## Na2MnSnS4 [I-4], +3% biaxial strain in the (001) plane
SCAN+rVV10 results
total magnetic moment per atom: 0.0 μB per atom